DFT results

Task: estimate the DFT-PBEsol result for W substituting for Pu in PuOsB2 [Pnma] (1 in 8).
Answer: electronic DOS in a window of about ±0.4 eV centered on the Fermi energy 1.201 states/eV per atom, spin polarization ratio near the Fermi energy 71.54 %, M_tot per cell 29.53 μB and largest on-site spin moment 4.020 μB

Task: estimate the DFT (r2SCAN) result for the (010) facet of monoclinic HgSbTeI [No. 8] (4.2 Å thick film).
Answer: γ_surf 0.18 J/m^2

Task: estimate the DFT (LDA) result for Cd2Mg5ZnTe8 [Amm2] (remark: doubtful: it includes the strain energy of another functional's geometry).
Answer: formation energy per atom -0.64 eV per atom

Q: What does DFT-PBEsol give for tetragonal FePt4Ni3 [No. 139]?
A: The volume is 13.0 Å³/atom.

Q: What does DFT (r2SCAN) give for a neutral strontium monovacancy in tetragonal SrMg2PtGe [No. 107] (supercell of 25 atoms)?
A: The electronic DOS in a window of about ±0.4 eV centered on the Fermi energy is 0.447 states/eV per atom.

Task: estimate the DFT (r2SCAN) result for Mg2CdHg5S8 [I-42m].
Answer: formation energy per atom -0.63 eV per atom

Task: estimate the PET-OMat-S (machine-learned potential) result for a neutral manganese monovacancy (site 2 of 5) in tetragonal Mn14FeCo [No. 123] (32-atom supercell, elemental reference states) (remark: doubtful: it relaxed to a cell whose proportions differ from the given one's by over 8%).
Answer: formation enthalpy 2.30 eV

Q: What does rVV10 give for monoclinic ZrPt2Se5Te [No. 8]?
A: The volume is 25.0 Å³/atom.

Task: estimate the DFT-PBEsol result for the (10-10) facet of hexagonal TaCrAlC [No. 186] (5.1 Å thick film) (remark: doubtful).
Answer: spin polarization ratio near the Fermi energy 19.89 %

Task: estimate the DFT-PBEsol result for the (11-20) facet of trigonal VMo3Ga2C2 [No. 156] (7.5 Å thick film).
Answer: γ_surf 2.64 J/m^2

Q: What does HSEsol give for a 2D slab of monoclinic ZrNb2Te6 [No. 12] (1L nanosheet)?
A: The vacuum work function is 4.90 eV.

Task: estimate the DFT (r2SCAN) result for aluminum on the indium site in tetragonal Ca2IrInN [No. 123] (sublattice concentration 1/6).
Answer: lattice parameter a 5.105 Å, unit-cell parameter c 3.796 Å, average bond length at the dopant site (8 nearest neighbors) 3.154 Å and relative change in volume per atom -0.591 %

Task: estimate the hybrid DFT (HSE06) result for cadmium on the silver site (site 2 of 4) in tetragonal Ag9Ga2Sn [No. 123] (sublattice concentration 1/18) (remark: doubtful).
Answer: electronic DOS in a window of about ±0.4 eV centered on the Fermi energy 0.241 states/eV per atom

Task: estimate the DFT-PBEsol result for tetragonal Pt2Pd3Cu [No. 123].
Answer: electronic DOS in a window of about ±0.2 eV centered on the Fermi energy 1.548 states/eV per atom, Voigt–Reuss–Hill shear modulus 66.38 GPa, E_VRH 181.3 GPa, single-crystal elastic constant C11 345.3 GPa, single-crystal elastic constant C12 142.8 GPa and single-crystal elastic constant C13 199.9 GPa

Task: estimate the vdW-DF-C09 result for the (001) facet of monoclinic K2OsBr6 [No. 12] (11.9 Å thick film).
Answer: total magnetic moment per atom 0.22 μ_B/atom

Task: estimate the rev-vdW-DF2 result for monoclinic As2Te2S [No. 12] (remark: doubtful: the gap is so narrow that the bands may be inverted).
Answer: hole effective mass (harmonic mean over directions) 0.103 m₀